{"compound": "Hg4SSeTe2", "space_group": "Amm2", "method": "PET-OMAD-S (machine-learned potential)", "volume per atom [A^3/atom]": 30.7}